Computed values

Crystal & Space group & Method & Result \\
\hline
As1 Ca1 Cu1 O5 & No. 19 & r2SCAN & rigidity modulus 40.1 GPa; E-modulus 99.1 GPa; Poisson's coefficient ν 0.24; mass per unit volume 4.28 g/cm^3; bulk modulus (K) 56.8 GPa; universal anisotropy factor AU 0.77 \\
NiSn(BO3)2 & R-3 & r2SCAN+U & mean combined spin moment of each Ni atom and the polarization it induces 2 Bohr magnetons \\
Ag1 Ce1 O1 Te1 & No. 129 & r2SCAN & density of states effective mass for electrons 4.4 m_e; effective DOS Nc (T = 300 K) 2.3e+20 cm^-3; energy distance to the next-lowest conduction band with the same spin orientation 0.01 eV; density of states effective mass of holes 27 m_e; NV (300 K) 3.4e+21 cm^-3; separation of the two highest valence bands in the VBM spin channel 0.00 eV \\
Co1 Ir1 O6 Sr2 & No. 2 & r2SCAN+U & net magnetization 0.00 μB/atom \\
La2 Pd3 Sb1 & No. 194 & r2SCAN & DOS at the Fermi level (SOC included) 0.26 per eV per atom \\
Al1 Cu1 Mg3 Y3 Zn1 & No. 174 & r2SCAN & CIELAB lightness 85; CIELAB a* (+ red, − green) -1; b* value 9; CIELAB chroma C* 9 \\
Bi1 Cu1 Mo2 O8 & No. 1 & r2SCAN & average Bader charge of Bi 2.14 e; average Bader charge of Cu 0.91 e; average Bader charge of Mo 2.78 e; average Bader charge of O -1.08 e \\
La6 N1 Pt1 Rh2 & No. 146 & r2SCAN & reflectance at 450 nm 40 %; reflectance at 550 nm 44 %; reflectance at 633 nm 46 %; reflectance at 650 nm 46 % \\
CaLa2Ir & R-3m & r2SCAN & Fermi-level density of states 0.94 per eV per atom \\
Mg1 Nb1 Pd6 & No. 123 & r2SCAN & avg. Im ε_inter for λ from 800 to 2500 nm 30 \\
Co3 Fe1 & No. 139 & r2SCAN & ε2 at 3 eV excluding the intraband (Drude) term 15; ε2 at 5 eV excluding the intraband (Drude) term 4.8 \\
Mn2 Nb1 O12 V3 & No. 6 & HSE06 & largest unsigned sphere-projected magnetic moment among manganese sites 4.14 Bohr magnetons; largest unsigned sphere-projected magnetic moment among vanadium sites 0.12 Bohr magnetons \\